Q: What does r²SCAN give for MoNb3O6 (space group R3) (ε_biax = +1% in the (0001) plane)?
A: The cell parameter a is 4.931 Å, the lattice parameter c is 16.28 Å, the mass density is 6.839 g/cc, the ⟨d_NN⟩ is 2.094 Å, the shortest bond length from O to its first coordination sphere is 2.088 Å and the distance from oxygen to the furthest atom in its first coordination sphere is 2.169 Å.

Task: estimate the GLLB-SC result for alpha-PbO2-type SnO2 (space group Pbcn).
Answer: effective mass of electrons 0.24 m₀
When SnO2 (P42/mnm) is measured, the electron mass is 0.3 m_e (density-of-states).

Task: estimate the HSE06@PBE result for Mo4Se7Te (space group Cm).
Answer: calculated lowest direct bandgap 1.532 eV

Task: estimate the PBEsol result for NaMoO2 (space group R-3m) (+1.5% biaxial strain in the (11-20) plane).
Answer: N(E) within ~0.2 eV of E_F 0.268 states/eV per atom, average v_F 6.224 10⁵ m/s, strain energy per atom 4.375 meV atom⁻¹ and ⟨σ_∥⟩ (tension positive) 4.876 GPa

Task: estimate the TPSS result for Hg2Bi (space group Fd-3m) (remark: doubtful: it includes the strain energy of another functional's geometry).
Answer: ΔH_f 0.14 eV/atom

Task: estimate the PBE result for selenium (Se) (space group Pmma).
Answer: N(E) within ~0.4 eV of E_F 0.498 states/eV per atom

Q: What does SevenNet-0 (machine-learned potential) give for Cu2HgSnS4 (space group I-42m)?
A: The atomic volume is 22.0 Å3/atom.

Q: What does MACE-MPA-0+D3(BJ) (machine-learned potential) give for MgSe2Zn (space group P6_3mc)?
A: The atomic volume is 24.5 Å3/atom.

Q: What does PW91 give for a two-dimensional structure of molybdenum ditelluride (MoTe2)?
A: The average in-plane Young's modulus of the sheet is 77.87 N/m.

Task: estimate the r²SCAN+rVV10 result for InVS2Se2 (space group P3m1).
Answer: N(E) within ~0.2 eV of E_F 0.411 states/eV per atom, spin polarization near the Fermi level 17.53 % and highest spin magnetic moment among all atomic sites 1.023 μ_B

Task: estimate the PET-MAD-S 1.6 (machine-learned potential) result for B2NP (space group P3m1).
Answer: Voigt–Reuss–Hill shear modulus 162.3 GPa, VRH Young's modulus 392.5 GPa, elastic stiffness c11 396.9 GPa, elastic stiffness c12 135.5 GPa, elastic stiffness c13 79.79 GPa and elastic stiffness c33 667.4 GPa

Q: What does PBE+D3(BJ) give for GeMgO2 (space group P4mm)?
A: The atomic volume is 14.8 Å3/atom.

Q: What does LDA give for As2Fe2K (space group I4/mmm)?
A: The N(E) within ~0.2 eV of E_F is 0.891 states/eV per atom, the spin polarization near the Fermi level is -64.15 % and the highest spin magnetic moment among all atomic sites is 1.051 μ_B.

Task: estimate the PBEsol result for 3C-SiC (space group F-43m).
Answer: mass density 3.222 g/cc, ⟨d_NN⟩ 1.886 Å, cell parameter a 4.356 Å and min. NN distance for Si 1.886 Å
In experiments on it, the density is 3.21 g/cm³ (β, cubic, theoretical) and a = 4.36 Å (β (cubic)).

Q: What does PBEsol give for MgZr3 (space group Pm-3m) (remark: doubtful)?
A: The average v_F is 2.347 10⁵ m/s.

Task: estimate the PBE result for Co2HfSi2 (space group I4/mmm) (at a pressure of 8 GPa).
Answer: cell parameter a 3.686 Å, lattice parameter c 9.528 Å, mass density 9.046 g/cc, ⟨d_NN⟩ 2.344 Å, shortest bond length from Hf to its first coordination sphere 2.847 Å and distance from hafnium to the furthest atom in its first coordination sphere 3.012 Å